crystal & case & functional & remark & precursor-state adsorption energy before reaction (negative = bound) [eV] & reaction energy from separated reactants to separated products [eV] & reaction energy ΔE, separated reactants → separated products, at the most favorable site found [eV] & reaction energy to the adsorbed product state, referenced to the separated reactants, before desorption [eV] & desorption energy of the gas-phase product [eV] \\
\hline
SiO$_2$(101) surface (α-cristobalite) bearing 4.9 OH/nm² as single silanols & reaction Hf-O-H* + GaMe3 → Hf-O-GaMe2* + CH4 (next cycle's ligand exchange; following O-H* + HfCl4 → O-HfCl3* + HCl and then O-HfCl3* + H2O → O-HfCl2(OH)* + HCl and then O-HfCl2(OH)* + H2O → O-HfCl(OH)2* + HCl and then O-HfCl(OH)2* + H2O → O-Hf(OH)3* + HCl; the grafted Hf is bonded to one O and one OH of the surface), 1.63 nm² slab cell & ωB97M-V//r²SCAN+rVV10 & not checked against measurements & -0.87 & -1.37 & -1.50 & -1.50 & 0.12 \\